At the B2GP-PLYP-D3(BJ)//ωB97X-D3(BJ) level, the gas-phase ion-pair formation e⁻ + RhCp(NH3) → RhCp⁻ + NH3⁺ + e⁻ (remark: not checked against measurements) shows a thermochemical threshold at 0 K of 10.53 eV. At the r2SCAN+rVV10 level, an M-phase (P21/c) HfO₂ (001) film with 8 layers of metal ions and vacuum on both sides (O → 2 F substitution, 2 per 26 Å² on each side) (remark: not checked against measurements) shows an interlayer relaxation between cation layers 1 and 2 relative to the bulk (numbered from the surface, averaged over both faces) of 1.4 %, an interlayer relaxation between cation layers 2 and 3 relative to the bulk (numbered from the surface, averaged over both faces) of 0.0 %, an interlayer relaxation between cation layers 3 and 4 relative to the bulk (numbered from the surface, averaged over both faces) of 0.0 % and an interlayer relaxation between cation layers 4 and 5 relative to the bulk (numbered from the surface, averaged over both faces) of 0.0 %. According to HSE06-D3//r2SCAN+rVV10, HfCl₄ on GaN(0001), top Ga atoms three-quarters OH-terminated and one-quarter H₂O-terminated (associative (non-dissociative) adsorption at 0.95 nm⁻²) (remark: not checked against measurements; the slab has an unscreened polarization field; the surface is metastable, as it has a lower form; a bond of the surface opens) has an adsorption energy (negative if bound) of -2.41 eV. At the rev-vdW-DF2//r2SCAN+rVV10 level, atomic H adsorbed on AlN(0001), with three F for every four top Al atoms (coverage 1.00 per nm²) (remark: not checked against measurements; the slab has an unscreened polarization field; a bond of the surface opens) shows an adsorption energy (negative if bound) of -0.94 eV and an energy of adsorption from half an isolated H₂ molecule of 1.49 eV. At the DFT (r2SCAN) level, a Ga atom (bonded to 4 O; to 6 O without the defect; 2.38 Å from the defect) at an O vacancy (charge +2; the missing O was bonded to 2 In and 1 Ga; nearest metals Ga at 2.4 Å, In at 2.5 Å, In at 2.5 Å, Ga at 3.0 Å and Zn at 3.1 Å) in amorphous InGaZnO₄ (remark: not checked against measurements; a learned potential made the glass; without the cell's charged background, about 0.2 eV higher per unit of positive charge; with the core hole its sign may differ) shows a Ga 1s binding energy shift in the initial-state approximation, relative to the Ga mean in the pristine film of 0.53 eV and an initial-state contribution to the Ga 1s binding energy shift, referenced to the same atom with no defect present of 0.37 eV. At the PBE0-D3(BJ)//ωB97X-D3(BJ) level, the gas-phase ion-pair formation e⁻ + TaCl4(acac) → TaCl3(acac)⁺ + Cl⁻ + e⁻ (acac: acetylacetonato) (remark: not checked against measurements) shows a thermochemical threshold at 0 K of 6.40 eV. According to rev-vdW-DF2, P in place of one Pt atom 4.0 Å below the Si-terminated PtSi(011) surface (axes b < a < c) has a perpendicular height of phosphorus measured from the outermost atoms of the clean surface of -4.01 Å, a P off-centering distance of 0.58 Å, a nearest P–Si separation of 2.25 Å, a nearest P–Pt separation of 2.50 Å, a Bader effective charge of P of -1.08 e and a maximal displacement magnitude among host atoms of 0.33 Å. At the HSE06 on r2SCAN geometries level, an excess Zn atom in a SiC:H dielectric with 42% H (charge state +2, EF at midgap, averaged over the lowest-energy site of each cell) (remark: not checked against measurements; the glass is a bond-switching model) shows a dissolution energy with respect to a free Zn atom of 2.95 eV. At the transition-state theory on optB88-vdW//r2SCAN+rVV10 level, MoCl5 adsorbed on a full inhibitor layer of HCOOH (bound by HCOOH + OH* → CHO2* + H2O; 4.1 per nm²) on a-SiO₂ slab with 4.1 surface OH per nm² (1.45 nm² surface unit cell, gas-phase pressure of 10 Pa) (remark: not checked against measurements; one patch of a glass that a learned potential made; the slab has a lower form; with estimated vibrations) shows a log10(θ) at adsorption-desorption equilibrium for the intact molecule, 400 °C, reactions ignored of -6.2. According to r2SCAN+rVV10, EtOH adsorbed on bare wurtzite ZnO(10-10) (associative (non-dissociative) adsorption at 0.75 nm⁻²) has a Bader net charge on the adsorbed molecule or its fragments of 0.03 e and a ΔE_vac on adsorption of -0.53 eV. According to DFT (r2SCAN), V on W's site in amorphous WN (mean over sites) (remark: not checked against measurements; a learned potential made the glass; sites were chosen for an easy hop of the host's atom) has an Eb(solute–V_W), neighbouring pair, positive for attraction of -0.17 eV, a vacancy-mediated migration barrier into an adjacent W vacancy of 0.61 eV and a ΔQ relative to W self-diffusion (ΔEm − Eb, vacancy mechanism, Eb > 0 for attraction) of -0.44 eV. According to PBEsol on HSE06 geometries, the Cl-vacancy pair (Cl_C–V_Si) in 4H-carborundum (P6₃mc) (4H polytype, charge 0, spin 1/2, on the hexagonal site of C and the quasi-cubic site of Si, about C1 symmetry, nucleus: Si with 4 C at 1.84 to 1.90 Å, 1.84 Å from the atom with the most spin, the lower in isotropic coupling's size of 2 such) has an integrated spin magnetization in the atom's Voronoi volume of 0.015 electrons.